DFT results

Q: What does r2SCAN+D3(BJ) give for AgGeSeS2 (C2/m, No. 12) (under biaxial strain of -1.5% in the (001) plane)?
A: The density of states within about 0.2 eV of the Fermi level is 0.572 states/eV per atom, the energy relative to the unstrained cell is 1.665 meV/atom and the mean in-plane stress, positive in tension is -0.855 GPa.

Task: estimate the r2SCAN result for Ca2MgF6 (I4/mmm, No. 139).
Answer: mean electron effective mass 0.62 m_e

Q: What does PBEsol give for HfMo (Cmme, No. 67)?
A: The density of states within about 0.2 eV of the Fermi level is 1.034 states/eV per atom and the mean Fermi velocity is 3.940 10⁵ m/s.

Q: What does optB88-vdW give for TiNbPd4 (Pmmm, No. 47) (remark: doubtful: it includes the strain energy of another functional's geometry)?
A: The formation energy is -0.54 eV/atom.

Task: estimate the B3PW91 result for Hg2Zn3SSe4 (R3m) (+3.6% biaxial strain in the (11-20) plane).
Answer: calculated smallest direct gap 0.776 eV

Task: estimate the r2SCAN+SOC result for Lu4N2S2Se (C2/m, No. 12) (remark: doubtful: it includes the strain energy of another functional's geometry).
Answer: formation energy -2.14 eV/atom

Task: estimate the TASK result for ordered Sn0.5Ge0.25Si0.25 (P-4m2, No. 115).
Answer: calculated band gap 0.57 eV

Task: estimate the HSE06 result for Nb2CSb MAX phase.
Answer: volume 15.7 Å³/atom

Q: What does PBEsol give for AgAlSiS4 (I-4, No. 82)?
A: The static dielectric constant is 8.4.

Q: What does HSEsol give for CaAgZnSi2 (I-4m2, No. 119) (under biaxial strain of -1.5% in the (001) plane)?
A: The volume is 17.7 Å³/atom.

Task: estimate the PBEsol result for In7As2P5 (R3m).
Answer: volume 26.2 Å³/atom

Task: estimate the r2SCAN result for Mn2CoAl (F-43m, No. 216) (under biaxial strain of +1.5% in the (110) plane) (remark: doubtful: the run may have ended in a false, metastable or unconverged electronic or spin state; without LO-TO splitting).
Answer: highest zone-center phonon frequency 339 cm-1

Task: estimate the HSE06 result for MoGeO2 (R-3m, No. 166) (uniaxial [11-20] strain of -3%) (remark: doubtful).
Answer: energy relative to the unstrained cell 8.302 meV/atom

Task: estimate the HSE12+SOC result for PdSi2 (Fm-3m) (on the lattice of NiSi2).
Answer: density of states within about 0.2 eV of the Fermi level 0.194 states/eV per atom and mean Fermi velocity 7.413 10⁵ m/s

Task: estimate the HSE06 result for W2MoC2Si (Amm2, No. 38).
Answer: calculated band gap 0.00 eV

Q: What does PET-OMAD-S+D3(BJ) (machine-learned potential) give for Ga2Al2As3Sb (C2) (-3% biaxial strain in the (001) plane, other dimensions held) (remark: without LO-TO splitting)?
A: The highest zone-center phonon frequency is 393 cm-1.

Task: estimate the PBEsol result for YScIn2N4 (P4mm, No. 99) (under biaxial strain of +2% in the (001) plane).
Answer: volume 13.0 Å³/atom

Task: estimate the PET-OMat-S (machine-learned potential) result for ordered Hg0.8Cd0.2Se0.4Te0.6 (Imm2, No. 44) (under biaxial strain of -0.5% in the (010) plane) (remark: without LO-TO splitting).
Answer: highest zone-center phonon frequency 158 cm-1

Q: What does r2SCAN give for FeCoSn2Si2 (C2, No. 5)?
A: The volume is 15.0 Å³/atom.

Q: What does BLYP give for CoAuIn (Imma, No. 74)?
A: The volume is 19.8 Å³/atom.

Task: estimate the PBEsol result for MoZn4 (Im-3m, No. 229).
Answer: net magnetic moment 0.34 μB/atom

Task: estimate the r2SCAN result for ordered Mg0.5Zn0.25Cd0.25S (I-4, No. 82).
Answer: lowest optical phonon at the zone centre (negative if imaginary) 81.95 cm⁻¹, mean electronic relative permittivity 4.515, long-wavelength refractive index (mean over directions) 2.125 and birefringence (extraordinary less ordinary index) 0.010

Q: What does PBEsol+D3(BJ) give for SrZn2GaGe (Fmm2, No. 42)?
A: The density of states within about 0.4 eV of the Fermi level is 0.225 states/eV per atom.

Q: What does r2SCAN give for Hf3Nb5Ru4 (I4/mmm, No. 139) (uniaxial [001] strain of +2%)?
A: The volume is 17.4 Å³/atom.

Task: estimate the HSE06 result for PdCu2 (C2/m) (at 8 GPa).
Answer: volume 12.4 Å³/atom

Task: estimate the r2SCAN result for Pt3Cd (Pm-3m, No. 221) (under biaxial strain of -0.8% in the (001) plane) (remark: without LO-TO splitting).
Answer: highest zone-center phonon frequency 191 cm-1

Task: estimate the PBEsol result for IrRu3 (Imm2, No. 44).
Answer: formation energy -0.05 eV/atom

Task: estimate the r2SCAN result for Rh2CdSn3 (Fmmm, No. 69) (remark: without LO-TO splitting).
Answer: highest zone-center phonon frequency 219 cm-1

Q: What does r2SCAN give for GaB2P2Sb (P3m1)?
A: The volume is 16.7 Å³/atom.

Q: What does r2SCAN+D3(BJ) give for K2AlH5 (P4/mmm, No. 123)?
A: The formation energy is -0.34 eV/atom.

Q: What does r2SCAN give for NbW2MoSi8 (Cmmm, No. 65)?
A: The volume is 13.7 Å³/atom.

Q: What does LDA give for rutile tin dioxide (biaxially strained by +3% in the (100) plane, cell otherwise fixed)?
A: The lowest optical phonon at the zone centre (negative if imaginary) is 100.2 cm⁻¹.